Q: What does PET-OMat-S (machine-learned potential) give for Sr2HfSnO6 [P4/mmm] (at 6 GPa)?
A: The bulk modulus B_0 is 181 GPa.